Within GGA-PBEsol, HfNbO9Pb3Zr (P3m1, No. 156) (keeping the Pb3HfZrTiO9 lattice) is found to have a mean distance to the nearest neighbour of 2.119 Å and a mean distance from the Nb site to its 6 nearest neighbours of 1.997 Å. CdSe2Zn (P3m1, No. 156) (keeping the CdZnS2 lattice) was studied in r²SCAN, where its mean distance to the nearest neighbour equals 2.413 Å and its mean distance from the Se site to its 4 nearest neighbours equals 2.446 Å.